DFT results

Ba<sub>2</sub>CmTaO<sub>6</sub> (space group R-3) was studied in r2SCAN, where its computed E<sub>gap</sub> equals 3.12 eV.
Within HSE06, Ba<sub>7</sub>AgGa<sub>5</sub>Se<sub>15</sub> (space group P31c) is found to have a computed E<sub>gap</sub> of 3.04 eV.
LiPaCl<sub>6</sub> (space group C2/m) was studied in HSE06, where its computed E<sub>gap</sub> equals 4.09 eV.
MgNbOsGa (space group F-43m) was studied in HSE06, where its computed E<sub>gap</sub> equals 0.93 eV.
K2NiF4-type Ba<sub>2</sub>RuO<sub>4</sub> was studied in HSE06, where its computed E<sub>gap</sub> equals 0.00 eV.
Within HSE06, RbLiSiAs2 (space group C2/m) is found to have a computed E<sub>gap</sub> of 0.60 eV.
BaPbI<sub>4</sub> (space group C2/m) was studied in r²SCAN+rVV10, where its computed E<sub>gap</sub> equals 2.96 eV.
K<sub>3</sub>CeSc<sub>3</sub>Se<sub>8</sub> (space group R-3m) was studied in HSE06, where its computed E<sub>gap</sub> equals 1.90 eV.
CoPtTaO<sub>6</sub> (space group P4<sub>2</sub>nm) was studied in HSE06, where its computed E<sub>gap</sub> equals 2.65 eV.
RuI<sub>3</sub>Br (space group P2<sub>1</sub>/m) was studied in HSE06, where its computed E<sub>gap</sub> equals 0.68 eV.
Within r²SCAN+rVV10, C<sub>15</sub>H<sub>19</sub>IN<sub>2</sub>O<sub>2</sub>S (space group P-1) is found to have a computed E<sub>gap</sub> of 2.57 eV.
CsTi<sub>2</sub>Cl<sub>7</sub> (space group P2/c) was studied in HSE06, where its computed E<sub>gap</sub> equals 2.86 eV.